Calculated properties

monoclinic La$_{2}$Ti$_{2}$O$_{7}$ by r²SCAN+D4 → formation energy -3.70 eV per atom